{"formula": "an interstitial O2 molecule in amorphous Ga-Zn oxide (Ga:Zn = 1:1)", "case": "mean over sites beside voids", "xc": "DFT (r2SCAN)", "remark": "a learned potential made the glass; not checked against measurements; it may sooner change its charge at most sites; a lower hop is often missed; one hop doesn't show how mobile it is", "barrier height of the easiest single hop of O2 to a new site, charge state 0 [eV]": 1.20}
{"formula": "single N2 molecule in an interstitial position in amorphous 5:1 Ga-Zn oxide", "case": "mean over sites beside voids", "xc": "DD-PBE0", "remark": "a learned potential made the glass; not checked against measurements; a lower hop is often missed; one hop doesn't show how mobile it is", "barrier height of the easiest single hop of N2 to a new site, charge state 0 [eV]": 1.81}
{"formula": "H interstitial in amorphous Al-Sn-Zn-O (Al:Sn:Zn = 1:2:4)", "case": "averaged over sites", "xc": "HSE06 (relaxed in HSE06)", "remark": "a learned potential made the glass; not checked against measurements", "minimum activation energy for a single proton jump to another O, charge state +1 [eV]": 0.63}
{"formula": "an O vacancy in amorphous In-Hf oxide (In:Hf = 5:1)", "case": "mean over sites", "xc": "HISS", "remark": "a learned potential made the glass; not checked against measurements", "minimum single-hop barrier for vacancy migration, q = +2 [eV]": 0.53}